Calculated properties

r²SCAN on PBEsol geometries predicts that Al-site Zn impurity at the 60° dislocation (b = 1/2⟨110⟩) in Al (Fm-3m) (Burgers vector 1/2⟨110⟩, line along ⟨110⟩, glide plane (111), one defect per 8.5 Å of line) (remark: this method missed its lab check) has a binding energy to the dislocation (positive if they attract) of 0.08 eV.
optB86b-vdW on r²SCAN geometries predicts that an interstitial Cr atom in B2Nb (P6/mmm) (remark: not checked against measurements; it pushes an atom of B off its site) has a solution energy (against bulk Cr) of 6.88 eV.
DFT (r2SCAN) predicts that an O atom (bonded to 1 In and 2 Zn at 1.86 to 2.04 Å) in a-InGaZnO (In:Ga:Zn = 2:1:3) (defect-free, quenched sample 3) (remark: such values missed their lab check; a learned potential made the glass) has a quadrupole coupling C_Q of ¹⁷O of 4.69 MHz and a field-gradient asymmetry η of 0.74.
RPBE on rescaled r²SCAN geometries gives the V_Au–P complex in Al2Au (Fm-3m) (P next to 8 Al, including the vacancy's formation, P taken from PH3 with release of H2, removed Au referred to the pure element) (remark: not checked against measurements) a solution energy (without zero-point energy) of 1.36 eV and a solution energy (with zero-point energy from r2SCAN) of 1.17 eV.
PBEsol ΔSCF on r²SCAN geometries predicts that a vacancy–Ga defect pair (V_O–Ga_Al) in α-Al2O3 (R-3c) (charge -2, atom: O with 3 Al at 1.82 to 1.90 Å and 1 Ga at 2.15 Å, 1.9 Å from the defect) (remark: such values missed their lab check) has a core-level O 1s binding-energy shift (relative to the perfect crystal) of -1.39 eV.
r²SCAN with HSE06 band edges predicts that Ni at the Al position in CuAu-I AlAs2Ga (an ordered alloy) (remark: less sure for a partly filled d or f shell; a charge may not be stable; this method missed its lab check) has a transition level above valence band (-1/-2) of 1.58 eV and a transition level below conduction band (-1/-2) of 0.26 eV.
RPBE ΔSCF on r²SCAN+rVV10 geometries gives an O atom (in C2CoNO3; bonded to C; O-C 1.14 Å) of reacted Co(CO)3(NO) (split into C2CoNO3 (on Ir) and CO (on Ir)) on pristine iridium (111) substrate (coverage 0.98 per nm²) (remark: not checked against measurements; other products may be lower; a charge-transfer final state, so the main line may lie higher) a core-level O 1s binding-energy shift (relative to O bonded to C in gaseous Co(CO)3(NO), after adding the adsorbate-free surface's work function) of -2.40 eV.
r²SCAN ΔSCF gives a vacancy–Li defect pair (V_O–Li_Ga) in monoclinic Ga2O3 (charge -2, on the O site with 3 Ga at 1.84 to 1.94 Å and the Ga site with 6 O at 1.94 to 2.07 Å, atom: O with 2 Ga at 1.79 to 1.87 Å and 1 Li at 1.96 Å, 2.0 Å from the defect) (remark: such values missed their lab check) a core-level O 1s binding-energy shift (relative to the same site in the perfect crystal) of -1.53 eV, a core-level O 1s binding-energy shift (relative to the mean over O's sites in the perfect crystal) of -1.76 eV, an initial-state part of the O 1s shift (relative to the same site in the perfect crystal) of -1.57 eV and a final-state (screening) part of the O 1s shift (relative to the same site in the perfect crystal) of 0.04 eV.
DFT (r2SCAN) gives an O atom (neighbours Zn at 1.92 Å (which has 5 O), Zn at 1.94 Å (4 O), Ga at 1.95 Å (4 O), Zn at 2.02 Å (4 O); 3.64 Å from the defect) at interstitial H (charge -1; as H on metal; nearest metals Zn at 1.6 Å, Ga at 1.7 Å, Ga at 3.1 Å, Zn at 3.2 Å and Zn at 3.4 Å) in amorphous Ga-Zn oxide (Ga:Zn = 1:5) (remark: such values missed their lab check; a learned potential made the glass; usually not the lowest form at this charge) a quadrupole coupling C_Q of ¹⁷O of 1.68 MHz and a field-gradient asymmetry η of 0.60.
PBEsol on r²SCAN geometries predicts that Y on Ti's site in TiB2 (P6/mmm) (rich limits set by the pure elements or spontaneous vacancies, ignoring other compounds) (remark: not checked against measurements; may not be converged with the cell's size) has a solution energy (Ti-rich, Y from bulk Y) of 2.84 eV and a solution energy (B-rich, Y from bulk Y) of -0.55 eV.
RPBE on r²SCAN geometries gives vacancy-mediated migration of Os in AlNi (Pm-3m) (on Ni's site, paired with a vacancy of Ni) (remark: the same calculation in r2SCAN missed its lab check) an activation energy of diffusion at a fixed vacancy concentration of 3.48 eV.
HSE06 on r²SCAN geometries predicts that the recoil ejection of H from the surface of GaAs(100)-(2×2), ending in As dimers with one H each (kick along the outward normal to the H atom, which has 1 H-As bond to the surface and is outermost, 1.28 nm² cell at 0 K) (remark: not checked against measurements) has a frozen-atom removal energy (to take neutral H far away with every atom frozen) of 3.12 eV.